When InAl2AsP2 (Cm) is calculated with PBE, the reciprocal of the direction-averaged inverse hole effective mass is 0.245 m0, the isotropic shear modulus μ (Hill approximation) is 39.03 GPa, the Young's modulus E in the Hill approximation is 98.68 GPa, the Poisson's ratio (Voigt–Reuss–Hill average) is 0.264 and the Vickers hardness (empirical model) is 5.894 GPa.

We ran LDA on ordered Mg0.25Zn0.75O (No. 156) (ε_[1-100] = -0.8%, uniaxial) and found that its reciprocal of the direction-averaged inverse hole effective mass is 0.666 m0, its total energy per atom referenced to zero strain is 0.314 meV/atom and its σ_uniaxial (tensile > 0) is -0.993 GPa.

When orthorhombic silicon disulfide (ε_[010] = -0.75%, uniaxial) is calculated with PBE+D3(BJ), the reciprocal of the direction-averaged inverse hole effective mass is 1.516 m0, the total energy per atom referenced to zero strain is 0.030 meV/atom and the σ_uniaxial (tensile > 0) is -0.041 GPa.

When RbAlSiO4 (No. 173) is calculated with PBE (remark: doubtful), the reciprocal of the direction-averaged inverse hole effective mass is 1.866 m0.

We ran PBE on ScInGa2O6 (R3) (+4.5% shear strain between [1-100] and [11-20]) (remark: doubtful) and found that its reciprocal of the direction-averaged inverse hole effective mass is 1.723 m0.

When InGaAl2O6 (No. 146) is calculated with PBE, the reciprocal of the direction-averaged inverse hole effective mass is 1.874 m0.

When MoW3S6Se2 (No. 8) (ε_[001] = -0.8%, uniaxial) is calculated with r2SCAN, the reciprocal of the direction-averaged inverse hole effective mass is 0.690 m0.

When YLaCl6 (No. 174) (+3% biaxial strain parallel to (0001), zero out-of-plane strain) is calculated with PBEsol (remark: doubtful), the reciprocal of the direction-averaged inverse hole effective mass is 1.773 m0.

When T2-MgAl2C2 is calculated with PBEsol, the reciprocal of the direction-averaged inverse hole effective mass is 0.607 m0.

When Pb2OF5 (No. 12) (lattice fixed to that of Sn2OF5) is calculated with PBEsol (remark: doubtful), the reciprocal of the direction-averaged inverse hole effective mass is 1.931 m0.

When PbSi9 (No. 82) (+3.6% [110]/[001] shear strain) is calculated with PBE, the reciprocal of the direction-averaged inverse hole effective mass is 0.208 m0, the total energy per atom referenced to zero strain is 5.802 meV/atom and the σ_shear is 2.344 GPa.

When a two-dimensional crystal of Sb2SSeI2 (-1.5% in-plane biaxial strain) is calculated with PBE+D3(BJ) (remark: doubtful), the reciprocal of the direction-averaged inverse hole effective mass is 2.012 m0.

When Cs2Zn3N2Se (No. 191) is calculated with PBE, the reciprocal of the direction-averaged inverse hole effective mass is 0.592 m0.

When ordered Hf0.25Ti0.75O2 (No. 71) (+3.6% biaxial strain parallel to (001), zero out-of-plane strain) is calculated with GFN1-xTB (tight binding), the reciprocal of the direction-averaged inverse hole effective mass is 0.833 m0, the total energy per atom referenced to zero strain is 27.13 meV/atom and the average of the two in-plane principal stresses (tension taken as positive) is 11.19 GPa.

When Cs2LiSbI6 (Fm-3m) (+1.5% biaxial strain in the (001) plane) is calculated with LDA, the reciprocal of the direction-averaged inverse hole effective mass is 0.702 m0, the total energy per atom referenced to zero strain is 2.019 meV/atom and the average of the two in-plane principal stresses (tension taken as positive) is 0.542 GPa.

We ran PBE+D3 on 8H-zinc sulfide (No. 186) and found that its reciprocal of the direction-averaged inverse hole effective mass is 0.405 m0. Experimentally, ZnS (phase not stated) has a hole mass of 0.59 m_e.

When WSSe (No. 156) ((0001) in-plane biaxial strain of +1.6%) is calculated with PBE+D3(BJ), the reciprocal of the direction-averaged inverse hole effective mass is 0.737 m0, the total energy per atom referenced to zero strain is 7.337 meV/atom and the average of the two in-plane principal stresses (tension taken as positive) is 4.036 GPa.

When KAuZrS3 (No. 63) is calculated with LAK (remark: doubtful), the reciprocal of the direction-averaged inverse hole effective mass is 0.726 m0.

We ran optB88-vdW on BaSrTi2O6 (BST50) (No. 99) ((001) in-plane biaxial strain of -1.5%) (remark: doubtful) and found that its reciprocal of the direction-averaged inverse hole effective mass is 1.263 m0.

We ran optB88-vdW on SnGeSi2O8 (No. 143) (at 4 GPa) and found that its reciprocal of the direction-averaged inverse hole effective mass is 1.978 m0.

We ran LDA on Na3H6TaO7 (No. 146) (+2.4% biaxial strain parallel to (0001), zero out-of-plane strain) (remark: doubtful) and found that its reciprocal of the direction-averaged inverse hole effective mass is 5.385 m0.

When Na4SrSe2I2 (No. 123) is calculated with PBEsol, the reciprocal of the direction-averaged inverse hole effective mass is 0.862 m0, the isotropic shear modulus μ (Hill approximation) is 5.31 GPa, the Young's modulus E in the Hill approximation is 14.52 GPa, the elastic modulus C11 is 24.85 GPa and the elastic modulus C12 is 17.90 GPa.

When beta-InSe (P63/mmc) (-3% biaxial strain in the (0001) plane) is calculated with r²SCAN+D3(BJ)-ATM, the reciprocal of the direction-averaged inverse hole effective mass is 0.318 m0, the total energy per atom referenced to zero strain is 15.22 meV/atom and the average of the two in-plane principal stresses (tension taken as positive) is -2.852 GPa. In experiments on unstrained InSe (hexagonal), the hole mass is 0.5 m_e (in the basal plane).

When MgSn5O6 (Pm) is calculated with PBE+D3(BJ), the reciprocal of the direction-averaged inverse hole effective mass is 0.835 m0.